| formula | system | method | remark | result |
|---|---|---|---|---|
| an NbOI2-type monolayer of TaOFCl (Cl and F on alternate bridges, with the metals paired across Cl) | in a form with no polar shift, on its own relaxed lattice | PBEsol | not checked against measurements; it has no polar well | E_rel (reference: polar structure) 0.0 meV per 8-atom cell |
| single layer of NbOI2-structured NbOFCl with Cl and F alternating on the bridging sites and the metal atoms paired across Cl | in a form with the cell's two metals shifted opposite ways, on its own relaxed lattice | r²SCAN | not checked against measurements | E_rel (reference: polar structure) -20.44 meV per 8-atom cell |
| monolayer NbOBr2 in the NbOI2 structure | at +2% strain along the halogen-bridged axis with the other axis held, in a form with the cell's two metals shifted opposite ways, on the polar form's lattice | PBEsol | not checked against measurements | E_rel (reference: polar structure) 4.37 meV per 8-atom cell |
| 2D TaOClBr (NbOI2 prototype), Cl top / Br bottom | PE phase, fully optimized cell | PBEsol | not checked against measurements; it has no polar well | E_rel (reference: polar structure) 0.01 meV per 8-atom cell |
| monolayer HfOI2 in the NbOI2 structure | PE phase, fully optimized cell | r²SCAN | not checked against measurements; it has no polar well | E_rel (reference: polar structure) 0.0 meV per 8-atom cell |
| ML NbOI2 (NbOI2 structure) | at +4% strain along the halogen-bridged axis with the other axis held, in a form with no polar shift, on the polar form's lattice | r²SCAN+rVV10 | not checked against measurements | E_rel (reference: polar structure) 18.03 meV per 8-atom cell |
| monolayer TaOF2 in the NbOI2 structure | lowest form kept from a search in a 2×1 cell, on the polar form's lattice, space group Cmmm | r²SCAN+rVV10 | not checked against measurements; it has no polar well; only roughly relaxed, and may have returned to the polar or another known form | E_rel (reference: polar structure) -14.00 meV per 8-atom cell; magnitude of the dipole potential step across it 0.00 V; height difference h between the uppermost and lowermost atomic planes 3.19 Å |
| an NbOI2-type monolayer of NbOF2 | in a form with no polar shift, on the polar form's lattice | LDA | not checked against measurements; rough, as the gap is nearly or fully closed; it has no polar well | E_rel (reference: polar structure) 0.0 meV per 8-atom cell |